Simulation summary

PBEsol ΔSCF on HSE06 geometries gives a Si atom (bonded to 4 O at 1.61 to 1.63 Å; 1.1 Å into the amorphous SiO2 from the interface) in a stack of SiO2 on Si(001) under 1.5% biaxial tension (remark: atoms' shifts narrowly missed their lab check; one small model of the interface; the frozen core made Si's shifts 12% too large in test molecules; includes this model's interface dipole) a Si 2p core-level shift with respect to the mean binding energy in the silicon interior of 3.46 eV, an initial-state Si 2p core-level shift with respect to the average line position in the Si interior of 1.60 eV and a final-state contribution to the Si 2p core-level shift relative to the mean line inside the silicon of 1.86 eV.